Simulation summary

mercury oxide (HgO) (P3_221), uniaxial [0001] strain of +2.4% by rVV10 → strain energy Es 1.476 meV per atom, uniaxial stress (tension positive) 1.181 GPa
vanadium phosphide (VP4) (C2/c) by r²SCAN → atomic volume 15.7 Å^3/atom